Computed values

RuAl (CsCl prototype), Σ3 (112)[11̄0] symmetric tilt grain boundary, Ni on Ru site, most open Ru substitutional site, solute coverage 1/0.87 nm⁻² | r²SCAN (remark: not checked against measurements; the host has moments that may be an artifact) | segregation energy from a substitutional site in bulk RuAl (negative if bound): 0.21 eV
S substituting for Ru at the coincidence interface of RuAl(110) with Si-terminated 3C-SiC(111), substitutional on Ru (0.7 Å from the interface plane, one solute per 1.64 nm²), 13:20 commensurate cells, misorientation 16.1°, SiC strains 0.8% and -1.3% | r²SCAN (remark: not checked against measurements; an idealized interface, with no sites tried inside the SiC; the host has moments that may be an artifact) | segregation energy from a substitutional site in bulk RuAl (negative if bound): -1.31 eV
Si substituting for Ru at the metastable form of the coincidence interface of RuAl(110) with O-terminated α-quartz SiO2(0001), solute coverage 1 atom per 1.26 nm², 10:6 coincidence cell, 0° rotation, SiO₂ strained 1.1% and -1% | PBEsol (remark: not checked against measurements; an idealized interface, with no sites tried inside the SiO2; the partner has distorted; the clean interface may be only metastable; the interface was relaxed in a higher electronic state) | segregation energy from a substitutional site in bulk RuAl (negative if bound) (most stable site): -3.10 eV
S substituting for Al at the coincidence interface of RuAl(110) with N-terminated TiN(111), solute coverage 1 atom per 1.64 nm², 13:21 coincidence cell, 11.3° rotation, TiN strained 1.7% and -1.2% | r²SCAN (remark: not checked against measurements; an idealized interface, with no sites tried inside the TiN) | segregation energy from a substitutional site in bulk RuAl (negative if bound) (most stable site): -0.25 eV
S substituting for Ru at the coincidence interface of RuAl(110) with Ta-terminated WC-type TaN(0001), one solute atom per 1.51 nm², matched at 6:10 surface cells, rotated by 24.7°, TaN strained by 1.6% and -0.5% | RPBE (remark: not checked against measurements; an idealized interface, with no sites tried inside the TaN; the solute relaxes over 1 Å off that site) | segregation energy from a substitutional site in bulk RuAl (negative if bound) (most stable site): -1.36 eV